Computed values

crystal  symmetry  case  theory  remark  result
gas-phase abstraction Ru(C6H6)(chd) + O → Ru(cyclo[CH2CHCHCHCHCH])(C6H6) + OH  -  chd: 1,3-cyclohexadiene  ωB97X-D3(BJ)  -  Hirshfeld charge on the Ru in the first product 0.29 e; O-H distance (new bond in the second product) 0.98 Å; O-H Mayer bond order (new bond in the second product) 0.99; Hirshfeld charge on the O in the second product -0.17 e
hafnium diboride  P6/mmm  Na solute, rich limits set by the pure elements or spontaneous vacancies, ignoring other compounds  PBEsol on r2SCAN geometries  the same calculation in r2SCAN missed its lab check; may not be converged with the cell's size; this route is in doubt  equilibrium activation energy of diffusion by Hf vacancies, from its most stable site (Hf-rich) 11.21 eV; equilibrium activation energy of diffusion by Hf vacancies, from its most stable site (B-rich) 7.97 eV
reaction Rh(CH2CHCH2)(CO)2* → Rh(CH2CHCH2)(CO)* + CO* on Si-terminated MnP-type RhSi(011) (axes b < a < c) precovered with 3.8 CH2CHCH2 per nm²  -  1.58 nm² cell  rev-vdW-DF2  this method missed its lab check on clean surfaces' barriers; the layer has a lower arrangement that the search missed; the layer rearranges into a higher form than its reference, and a lower one may exist; any barrier to entering the layer is left out  energy of the transition state relative to the gas-phase reactant -1.39 eV
SiH3SiH2 on Si/Mo(321) at an Si precoverage of 5.4 atoms/nm²  -  1.11 nm² cell  r2SCAN+rVV10//rev-vdW-DF2  the same calculation in rev-vdW-DF2 missed its lab check on clean surfaces; a bond is so stretched that an adsorbate may be little more than its pieces  formation energy (against SiH4(g) and H2(g)) -3.17 eV
freestanding (01-12)-oriented α-Al2O3 (corundum structure, R-3c) film 8 cation layers thick  -  indexed on a 4.8 × 4.8 × 13.0 Å cell, 2×2 cell, bare, doped with 1 La for Al per 97 Å² cell, dopants in the middle layers  PBEsol on r2SCAN+rVV10 geometries  not checked against measurements  solution energy (taking up hexagonal La2O3 and giving off corundum) 3.851 eV per La; magnitude of the change on doping in the vacuum-level step 0.28 eV
polar orthorhombic (space group No. 29) Hf0.5Zr0.5O2 with Mg on 3.12% of cation sites, compensating V_O on 1.56% and uncompensated V_O on 1.56% of O sites  -  stress-free, one quasi-random Zr16Hf15MgO62 cell, single domain, axis 1 the long one and 3 along the polarization as counted from fluorite  r²SCAN  not checked against measurements  piezoelectric constant d33 -1.4 pm/V; piezoelectric constant d31 -2.3 pm/V; piezoelectric constant d32 -2.2 pm/V; piezoelectric constant d15 -0.8 pm/V; piezoelectric constant d24 12.0 pm/V; piezoelectric constant d33,f of a clamped film (along c) -2.72 pm/V
elemental silicon  -  complex of a substitutional Al atom and a substitutional Bi atom, in its lowest form at each charge  r²SCAN  -  relaxation volume (charge 0) 19.9 Å³; slope of the formation energy with tensile biaxial strain in the (001) plane (charge 0) -152 meV/%; slope of the formation energy with tensile strain under uniaxial stress along [110] (charge 0, minimum over orientations) -75 meV/%; slope of the formation energy with tensile strain under uniaxial stress along [110] (charge 0, maximum over orientations) -68 meV/%
GaSb (F-43m) with Te on 1.56% of the Sb sites (2.7×10²⁰ cm⁻³)  -  periodic array of neutral dopants, at the undoped r2SCAN+rVV10 lattice, no spin-orbit coupling  r²SCAN  not checked against measurements  number of free electrons per dopant 1
amorphous In-Zn oxide (In:Zn = 2:1)  -  O atom (bonded to 3 In and 1 Zn; 3.48 Å from the defect) at interstitial H (charge -1; as a hydroxyl; nearest metals Zn at 2.4 Å, Zn at 2.6 Å, In at 2.7 Å, In at 2.8 Å and In at 2.8 Å)  HSE06 on r2SCAN geometries  such values missed their lab check; a learned potential made the glass; it may ionize in a larger cell; metals trap two of the electrons, and in HSE06 such forms are almost never as stable as charge +1  quadrupole coupling C_Q of ¹⁷O -1.51 MHz
amorphous InGaZnO4 with a low mass density of 5.53 g cm⁻³  -  In atom (neighbours O at 2.05, 2.08 and 2.11 Å; H at 2.17 Å; nearest metal Zn at 2.68 Å; 1.96 Å from the defect) with the most spin in its sphere at an O vacancy holding one H (charge 0; as H on metal; the missing O was bonded to 2 In, 1 Ga and 1 Zn; nearest metals Ga at 1.8 Å, In at 2.0 Å, In at 2.5 Å, Zn at 2.6 Å and In at 3.2 Å)  LAK on r2SCAN geometries  a learned potential made the glass; this form is never the stable one in HSE06  net s spin on the atom (in its PAW sphere) 0.140 electrons; net p spin on the atom (in its PAW sphere) 0.104 electrons; net d spin on the atom (in its PAW sphere) 0.001 electrons
amorphous gallium-zinc oxide (5:1 Ga:Zn)  -  Ga atom (bonded to 4 O; 2.32 Å from the defect) at interstitial H (charge +1; as a hydroxyl; nearest metals Ga at 2.3 Å, Zn at 2.4 Å, Zn at 2.8 Å, Ga at 3.0 Å and Ga at 3.3 Å)  r²SCAN  such values missed their lab check; a learned potential made the glass  quadrupole coupling C_Q of ⁷¹Ga 26.5 MHz; field-gradient asymmetry η 0.68
Ta/1H-MoSe2 free-standing monolayer with a four-Se vacancy cluster made of two adjacent empty columns (one Ta atom)  -  -  rev-vdW-DF2 on r2SCAN+rVV10 geometries  the same calculation in r2SCAN+rVV10 missed its lab check  energy relative to the free atom (at the transition state for passing through) -6.83 eV; energy relative to an adatom on the pristine sheet (at the transition state for passing through) -4.49 eV
metathesis reaction PtH(CH3)(CO)2 + AlH3 → PtH2(CO)2 + AlH2(CH3) in the gas phase  -  -  r2SCAN-D4 on a saddle from the learned potential OrbMol-v2  not checked against measurements; DFT didn't confirm this saddle  transition-state electronic energy relative to the separated reactants (singlet path) -60.8 kJ/mol
silicon carbodiimide nitride  Aea2  Y-on-Si substitution, with chemical potentials relative to the elements of -5.13 eV for Y and -2.98 eV for Si  r2SCAN with HSE06 band edges  the host itself is unstable; the chemical potentials are unsure; not converged with the cell's size; an unsure finite-size correction; not checked against measurements  formation energy with Fermi level at valence band top (charge +3) 2.17 eV
subsurface interstitial S under the Al/Co-terminated CoAl(110) surface  -  1.5 S atoms/nm², most stable site 2.15 to 4.3 Å deep  RPBE on rescaled rev-vdW-DF2 geometries  the same calculation in rev-vdW-DF2 missed its lab check on pure metals; magnetic, but relaxed without spin; metastable, as a structure with a displaced host atom lies lower  absorption energy (S taken from gaseous H2S minus H2, negative if exothermic) 4.76 eV; energy relative to S on the surface 6.38 eV
the reaction CH2CHCH* → CHCHCH* + H* on Al/Cu-terminated θ-CuAl2(101)  -  -  r2SCAN+rVV10//rev-vdW-DF2  not checked against measurements; the surface itself rearranges  reaction energy (each species adsorbed separately) 0.22 eV
cassiterite (tin(IV) oxide)  -  Tc-on-Sn substitution, in its lowest form at each charge  DD-r2SCAN  the supercell may bias an open shell's anisotropy; not checked against measurements  slope of the formation energy with tensile biaxial strain in the (001) plane (charge +2, Fermi level at the valence band top) 118 meV/%; slope of the formation energy with tensile strain under uniaxial stress along [100] (charge +2, Fermi level at the valence band top) 24 meV/%
In-Ga-Zn oxide (amorphous, 1:4:1 metal atomic ratio)  -  O atom (bonded to 2 In and 1 Ga; 3.37 Å from the defect) at interstitial H (charge -1; as a hydroxyl; nearest metals Ga at 2.4 Å, Ga at 2.5 Å, In at 2.5 Å, Ga at 3.3 Å and Ga at 3.5 Å)  r²SCAN  such values missed their lab check; a learned potential made the glass; the structure isn't a minimum in HSE06; metals trap two of the electrons, and in HSE06 such forms are almost never as stable as charge +1; includes a lasting rearrangement of the glass  quadrupole coupling C_Q of ¹⁷O 5.96 MHz; field-gradient asymmetry η 0.14
Mo(NH2)(PF3)3* → Mo(NH2)(PF3)2* + PF3* on the Mo/N-terminated β-Mo2N(001) surface  -  -  harmonic transition-state theory on RPBE//rev-vdW-DF2  further bonds break past the saddle  log10 of the forward rate constant in s⁻¹ (200 °C) -2.2; log10 of the forward rate constant in s⁻¹ (300 °C) 0.3; log10 of the forward rate constant in s⁻¹ (400 °C) 2.1; log10 of the backward rate constant in s⁻¹ (300 °C, per site at unit coverages) 5.7
β-Ga2O3  C2/m  Re on Ga's site, on the Ga site with 6 O neighbours at a mean 2.00 Å, net spin 2 μB at charge +2 and 3 μB at charge +1  HISS  the host also self-traps holes; such values missed their lab check  vertical emission energy if radiative (hole capture at charge +1) 1.10 eV; vertical photoionization energy (hole release from charge +2) 3.29 eV
HfO2  Pca21  Zr on Hf's site next to interstitial O, charge -1, spin 1/2, about C1 symmetry, nucleus: Hf with 7 O at 2.05 to 2.22 Å, 2.07 Å from the atom with the most spin  DD-PBE0 on HSE06 geometries  this charge is never the stable one; the electron may be partly the host's own; the isotropic part lacks core polarization  isotropic ¹⁷⁷Hf hyperfine coupling a -11.4 MHz; axial ¹⁷⁷Hf hyperfine coupling b (A∥ = a + 2b) -0.44 MHz
ferroelectric o-phase (Pca21) ZrO2 (001) layer between two grounded Ti-terminated TiB2 (0001) contacts  -  8 cation planes thick, AlB2-type TiB2 strained to fit the film, abrupt single-domain model, polarization counted from cubic fluorite  TASK on r2SCAN+rVV10 geometries  the same calculation in r2SCAN+rVV10 missed its lab check; includes any change in the interface's bonding  change in the electron barrier on polarization switching (pointing away from the electrode minus toward it) 0.46 eV
gallium mononitride  P6_3mc  Cr_Ga at a perfect a-type screw dislocation in the basal plane, Burgers vector 1/3⟨11-20⟩, line along ⟨11-20⟩, core structure: shuffle set, in the middle of a six-membered ring, one defect per 12.7 Å of line  r²SCAN  this method missed its lab check in Si  binding energy to the dislocation (positive if they attract, Fermi level at mid-gap, charge 0 at the core and +1 in the bulk) 0.47 eV; binding energy to the dislocation (positive if they attract, charge +1) 0.34 eV; binding energy to the dislocation (positive if they attract, charge 0) 1.10 eV
CoCl2(10-14) with one added CoCl2 unit  -  reaction Co(THF)* + 2 Cl* → CoCl2(THF)(g) at the added Co atom (originally bonded to 4 Cl), 1.49 nm² cell  HSE06-D3(BJ)//r2SCAN+rVV10  not checked against measurements  desorption energy of the etch product 1.69 eV
surface PH dissociation, PH* → H* + P*, on Mo–Si-terminated tetragonal MoSi2(110)  -  -  optB88-vdW//rev-vdW-DF2  the same calculation in rev-vdW-DF2 missed its lab check; the saddle is mainly another motion than the bond's breaking  activation barrier from the adsorbed reactant 0.18 eV
vapor-phase reaction of CoCl2(TMEDA) with SiH2Cl2 to form CoHCl(TMEDA) and SiHCl3  -  tmeda: tetramethylethylenediamine  PBE0-D3(BJ)//ωB97X-D3(BJ)  not checked against measurements; the saddle lies below the separated products  activation enthalpy at 298 K (from separated reactants, quartet path) 56.9 kJ/mol
third intermediate in the aqueous cleavage of the Si-N bond of Si(CH3)(NH2)2-NHSiH3 (a cluster model of SiCN) by HF with H3PO4  -  3 further explicit waters, etchant at 1 mol/L, its parts already together, associative path; at this point: adduct  B3LYP-D4/C-PCM  -  Si-N distance (bond to the leaving group) 1.988 Å
monoclinic zirconium(IV) oxide  -  C-on-O substitution, on the O site with 4 Zr neighbours at a mean 2.21 Å, net spin 1 μB at charge -1 and 0 μB at charge -2  HISS  one charge is never the lowest (negative U); such values missed their lab check  vertical emission energy if radiative (electron capture at charge -1) 1.64 eV; vertical photoionization energy (electron release from charge -2) 3.65 eV
Ruddlesden-Popper Ba5Ti4O13  -  stress-free, space group Fmm2, the ideal Ruddlesden-Popper cell's axes a ≤ b  DFT-LDA  not checked against measurements  mean polar displacement of Ti along a 0.067 Å; mean polar displacement of Ti along b 0.067 Å; mean polar displacement of Ti along c 0.000 Å
platinum dialuminide  Fm-3m  vacancy-assisted Ge migration, on Al's site, paired with a vacancy of Al  r²SCAN  -  Bader charge of Ge (at the transition state) 0.38 e; magnetic moment of Ge (at the transition state) 0 μB; relaxation volume (at the transition state) -1.0 Å³; shortest Ge-Pt distance (at the transition state) 2.38 Å; shortest Ge-Al distance (at the transition state) 3.02 Å
the aqueous reaction CH3C(O)OOH + Si(OH)2(CH3)(OSiH3) → CH3COOH + Si(OH)2(OCH3)(OSiH3)  -  undissociated molecules at 1 mol/L in pure water, no explicit solvent  ωB97M-V/C-PCM//B3LYP-D4  checked against only a few measurements  Gibbs energy of reaction at 25 °C -329.9 kJ/mol
bilayer of PtSSe (S-Pt-Se from the bottom) on PtSSe (Se-Pt-S from the bottom) sliding from AcB CaB to AcB AbC stacking  -  sites lettered from the bottom, anions in capitals  DFT-LDA  not checked against measurements  2D elastic constant C11 of one layer 80.2 N/m; 2D elastic constant C12 of one layer 21.8 N/m